First-principles data

strained cells' levels (r²SCAN, without spin-orbit coupling) run on chalcopyrite lithium indium ditelluride finished: deformation potential constant for holes = 1.1 eV
strained cells' levels (r²SCAN, without spin-orbit coupling) run on wurtz-stannite CZSiS finished: deformation potential constant for holes = 1.4 eV
strained cells' levels (r²SCAN, without spin-orbit coupling) run on Ca3 Cd1 O4 in Pmmn, no. 59 finished: deformation potential constant for holes = 1.0 eV
strained cells' levels (r²SCAN, without spin-orbit coupling) run on AgScSe2 in P212121 finished: deformation potential constant for holes = 1.5 eV
strained cells' levels (r²SCAN, without spin-orbit coupling) run on Sc4C3 in I-43d finished: deformation potential constant for holes = 0.4 eV
strained cells' levels (r²SCAN, without spin-orbit coupling) run on Cl2 Nb1 Se2 in P-1, no. 2 finished: deformation potential constant for holes = 0.9 eV
strained cells' levels (r²SCAN, without spin-orbit coupling) run on KInBr4 (potassium tetrabromoindate) in Pnna, no. 52 finished: deformation potential constant for holes = 0.8 eV
strained cells' levels (r²SCAN, without spin-orbit coupling) run on KBaSb in P-62m finished: deformation potential constant for holes = 2.6 eV
strained cells' levels (r²SCAN, without spin-orbit coupling) run on Cd2 Cs2 S3 in C2/m, no. 12 finished: deformation potential constant for holes = 1.6 eV
strained cells' levels (r²SCAN, without spin-orbit coupling) run on Ba2InO3I in P4/nmm finished: deformation potential constant for holes = 2.5 eV
strained cells' levels (r²SCAN, without spin-orbit coupling) run on Ge1 Te4 Ti1 in Cmc21, no. 36 finished: deformation potential constant for holes = 1.6 eV
strained cells' levels (r²SCAN, without spin-orbit coupling) run on Ag1 Ga1 S4 Zn2 in I-42m, no. 121 finished: deformation potential constant for holes = 1.9 eV
strained cells' levels (r²SCAN, without spin-orbit coupling) run on Au1 K1 Se2 in P4/mbm, no. 127 finished: deformation potential constant for holes = 1.1 eV
strained cells' levels (r²SCAN, without spin-orbit coupling) run on Ge1 Rb2 S3 in C2/m, no. 12, temperature: 600, bands: hse06, carriers: holes, doping: 19 finished: deformation potential constant for holes = 1.2 eV
strained cells' levels (r²SCAN, without spin-orbit coupling) run on ordered AgInTe0.5S1.5 in C2, no. 5 finished: deformation potential constant for holes = 2.5 eV
strained cells' levels (r²SCAN, without spin-orbit coupling) run on Ca1 Sc2 Te4 in C2/m, no. 12, temperature: 300, bands: hse06, carriers: holes, doping: 19 finished: deformation potential constant for holes = 2.3 eV